Calculated properties

Q: What does r²SCAN give for F on O's site in amorphous InGaZnO4 of low density (5.53 g/cm³) (at an O site originally bonded to Ga at 1.91 Å, Zn at 2.01 Å, Zn at 2.03 Å, Zn at 2.19 Å) (remark: a learned potential made the glass; not checked against measurements; one site in one model)?
A: The reaction energy of filling the O vacancy (negative if favourable) (from ½F2, charge 0 when empty and +1 when filled, Fermi level at the conduction band minimum) is -5.17 eV and the reaction energy of filling the O vacancy (negative if favourable) (from ½F2, charge +2 when empty and +1 when filled, Fermi level at the conduction band minimum) is -4.60 eV.